the aqueous cleavage of the Si-N bond of Si(NHSiH3)2(NH2)-NH2 (a cluster model of silicon nitride) by acid hydrolysis with H3O⁺, 3 further explicit waters, etchant at 1 mol/L, associative path by DLPNO-CCSD(T)/CBS//B3LYP-D4 plus ωB97M-V/SMD solvation (remark: this method missed its lab check; the vibrations don't confirm a saddle; ωB97M-V's Si-N barriers are far below those from measured etch rates) → maximum Gibbs energy rise from the reactants or any minimum to a later transition state at 25 °C 23.6 kJ/mol, log10 of the Eyring rate constant per bond (s⁻¹) at 25 °C and 1 M etchant 8.7